Computed values

| compound | symmetry | case | functional | result | measured |
|---|---|---|---|---|---|
| HfZr4N5 | C2/m, #12 | - | DFT (PBEsol) | crystallographic density D_x 8.694 g/cm³; ⟨d_NN⟩ 2.249 Å; unit-cell edge length a 10.66 Å; lattice constant b 3.211 Å; length of lattice vector c 7.868 Å; β (conventional cell) 119.5 deg | - |
| hcp Lu | - | - | DFT (PBE) | crystallographic density D_x 9.951 g/cm³; ⟨d_NN⟩ 3.404 Å; unit-cell edge length a 3.511 Å; length of lattice vector c 5.470 Å; mean distance d_avg of the 12 nearest atoms from the Lu site 3.458 Å | density 9842 kg/m³ (hexagonal), a = 3.5, c = 5.5 Å (hcp) |
| Ca2In2O5 | Ima2, #46 | - | DFT (PBEsol) | crystallographic density D_x 5.124 g/cm³; ⟨d_NN⟩ 2.121 Å; unit-cell edge length a 14.97 Å; lattice constant b 5.872 Å; length of lattice vector c 5.747 Å; mean distance d_avg of the 7 nearest atoms from the Ca site 2.536 Å | - |
| AgI | F-43m | started as zinc blende | DFT (PBEsol) | crystallographic density D_x 5.815 g/cm³; ⟨d_NN⟩ 2.792 Å; unit-cell edge length a 6.448 Å; d_min(Ag–any atom) 2.792 Å | density 5.67 g/cm³ (miersite, calculated from X-ray cell), a = 6.495 Å (miersite, sphalerite type, 298 K, X-ray diffraction) |
| WSiC2 | P-4m2, #115 | - | DFT (PBE) | crystallographic density D_x 8.196 g/cm³; ⟨d_NN⟩ 1.954 Å; unit-cell edge length a 3.158 Å; length of lattice vector c 4.792 Å; mean distance d_avg of the 4 nearest atoms from the W site 2.044 Å | - |
| Hf2SiRuN4 | Pmmm, #47 | - | DFT (PBE) | crystallographic density D_x 10.54 g/cm³; ⟨d_NN⟩ 2.075 Å; unit-cell edge length a 3.006 Å; lattice constant b 4.294 Å; length of lattice vector c 6.619 Å; mean distance d_avg of the 6 nearest atoms from the Si site 2.003 Å | - |
| Ca2Bi2Se5 | P-3m1, #164 | - | rev-vdW-DF2 | crystallographic density D_x 5.931 g/cm³; ⟨d_NN⟩ 2.912 Å; unit-cell edge length a 4.177 Å; length of lattice vector c 16.54 Å; mean distance d_avg of the 6 nearest atoms from the Ca site 2.948 Å | - |
| TaTiSi2 | R-3m, #166 | - | DFT (PBEsol) | crystallographic density D_x 7.253 g/cm³; ⟨d_NN⟩ 2.526 Å; unit-cell edge length a 3.573 Å; length of lattice vector c 17.70 Å; mean distance d_avg of the 6 nearest atoms from the Ta site 2.558 Å | - |
| TaNbRu5Co | Pmm2 | - | DFT (PBE) | crystallographic density D_x 12.14 g/cm³; ⟨d_NN⟩ 2.700 Å; unit-cell edge length a 3.859 Å; lattice constant b 3.863 Å; length of lattice vector c 7.689 Å; mean distance d_avg of the 12 nearest atoms from the Co site 2.706 Å | - |
| Pb2ZrNbO6 | P4/mmm, #123 | - | DFT (PBEsol) | crystallographic density D_x 8.418 g/cm³; ⟨d_NN⟩ 2.198 Å; unit-cell edge length a 4.091 Å; length of lattice vector c 8.188 Å; mean distance d_avg of the 6 nearest atoms from the Zr site 2.064 Å | - |
| cubic perovskite BaNbO3 | Pm-3m, #221 | -2% equibiaxial strain in (001) | DFT (PBEsol) | crystallographic density D_x 7.002 g/cm³; ⟨d_NN⟩ 2.178 Å; min. Nb–1NN distance 1.999 Å; longest Nb bond length in the first coordination shell 2.065 Å; ε_⊥ (normal to the (001) plane) 1.237 % | - |
| LiCuPbN2 | P-4m2, #115 | - | DFT (PBEsol) | crystallographic density D_x 7.932 g/cm³; ⟨d_NN⟩ 2.182 Å; unit-cell edge length a 3.741 Å; length of lattice vector c 4.573 Å; mean distance d_avg of the 6 nearest atoms from the Cu site 2.182 Å | - |
| cubic Y2O3 | Ia-3, #206 | -1% equibiaxial strain in (001) | DFT (PBEsol) | crystallographic density D_x 5.168 g/cm³; ⟨d_NN⟩ 2.232 Å; min. Y–1NN distance 2.227 Å; longest Y bond length in the first coordination shell 2.317 Å; ε_⊥ (normal to the (001) plane) 1.012 % | unstrained Y2O3 (Ia-3): density 5.01 g/cm³ (298 K) |
| Zr2Au2In | P4/mbm, #127 | - | DFT (PBE) | crystallographic density D_x 10.96 g/cm³; ⟨d_NN⟩ 2.830 Å; unit-cell edge length a 7.636 Å; length of lattice vector c 3.593 Å; mean distance d_avg of the 9 nearest atoms from the Au site 2.901 Å | - |
| BiSe2 | C2/m, #12 | - | r2SCAN+D3(BJ) | crystallographic density D_x 7.301 g/cm³; ⟨d_NN⟩ 2.606 Å; unit-cell edge length a 16.74 Å; lattice constant b 4.162 Å; length of lattice vector c 12.09 Å; β (conventional cell) 127.6 deg | - |
| ZrV2IrSi4 | Pm | - | DFT (PBEsol) | crystallographic density D_x 7.245 g/cm³; ⟨d_NN⟩ 2.459 Å; unit-cell edge length a 4.836 Å; lattice constant b 3.781 Å; length of lattice vector c 6.240 Å; β (conventional cell) 90.94 deg | - |